Computed values

| Formula | Case | Method | Quadrupole coupling eQVzz/h of ²⁷Al [MHz] | Net spin on the atom (in its Voronoi cell) [electrons] |
|---|---|---|---|---|
| w-aluminium nitride | Mo_Al, charge -1, spin 2, about C1 symmetry, nucleus: Al with 4 N at 1.82 to 1.90 Å, 3.19 Å from the atom with the most spin | DD-PBE0 on HSE06 geometries | -4.82 | 0.037 |
| α-aluminum(III) oxide | Zr_Al–Y_Al center, charge 0, spin 1/2, about C3 symmetry, nucleus: Al with 6 O at 1.82 to 1.99 Å, 2.91 Å from the atom with the most spin, mean of 3 alike | DD-PBE0 on HSE06 geometries | 3.68 | 0.002 |